Calculated properties

- Co₂Mn₀.₂₅Nb₀.₇₅Ga (#225), disordered solid solution: r²SCAN mean sizes of spin moments in atomic spheres (Co) 1.03 μB, mean sizes of spin moments in atomic spheres (Nb) 0.14 μB, mean sizes of spin moments in atomic spheres (Mn) 3.35 μB
- indium arsenide InAs, germanium incorporated on the indium sublattice: DD-RSH-CAM transition level above valence band (+1/0) 0.47 eV, transition level below conduction band (+1/0) 0.00 eV
- Pb2ZrTiO6 (P4mm), F on O's site, site 1b at 0.5 0.5 0.85: r²SCAN with HSE06 band edges (remark: further charges may be stable) zero phonon line (hole capture at charge 0) 2.78 eV, relaxation energy (hole capture at charge 0) 0.80 eV, mean phonon energy (hole capture at charge 0) 81 meV, lower bound on the Huang Rhys factor (hole capture at charge 0) 9.9, classical barrier to nonradiative capture (hole capture at charge 0) 1.22 eV, emission peak if radiative (hole capture at charge 0) 1.98 eV
- RuSbAs (#31), (010) face, terminated by Sb over Ru, from the bulk band edges: HSE electron affinity 4.69 eV
- NaBS₂ (#167), antisite boron on the sulfur sublattice, Wyck. 18e, frac. coords [0.88, 0, 0.25]: r²SCAN with HSE06 band edges transition level above valence band (+2/+1) 0.57 eV, transition level below conduction band (+2/+1) 2.93 eV, transition level above valence band (0/-1) 1.89 eV, transition level below conduction band (0/-1) 1.60 eV, transition level above valence band (-1/-2) 3.34 eV, transition level below conduction band (-1/-2) 0.15 eV
- Sr3AlP3 (Cmce), Li on Sr's site, site 8f at 0 0.17 0.15, in the growth that favours it most: r²SCAN+rVV10 with HSE06 band edges (remark: further charges may be stable) formation energy with Fermi level in mid gap 1.23 eV
- strontium indium germanide Sr₃In₂Ge (#63), (001) face, terminated by In over Sr: r²SCAN work function 3.10 eV
- cubic spinel ZnAl₂S₄, (311) face, terminated by half a layer of Al over 3 S: r²SCAN filled surface states above valence top 0.99 eV, tensile surface stress averaged over directions 0.3 N/m
- lead tin telluride PbSn₃Te₄ (#65): r²SCAN+rVV10 nearest neighbours (Sn–Te) 3.15 Å, nearest neighbours (Pb–Te) 3.22 Å
- Cu2GaBS4 (I-4), Sm on Cu's site, site 2c at 0 0.5 0.25: r²SCAN with HSE06 band edges (remark: further charges may be stable) zero phonon line (hole capture at charge 0) 1.66 eV, relaxation energy (hole capture at charge 0) 0.73 eV, mean phonon energy (hole capture at charge 0) 21 meV, classical barrier to nonradiative capture (hole capture at charge 0) 0.30 eV, emission peak if radiative (hole capture at charge 0) 0.93 eV, emission width at 300 K (hole capture at charge 0) 0.47 eV
- GeAsS (#52), hydrogen interstitial: r²SCAN+rVV10 with HSE06 band edges transition level above valence band (+1/-1) 1.76 eV, transition level below conduction band (+1/-1) 0.83 eV
- MnP-type FeAs (#62), (100) face, terminated by half a layer of Fe over As: r²SCAN outer atoms move out from slab middle (Fe) -0.09 Å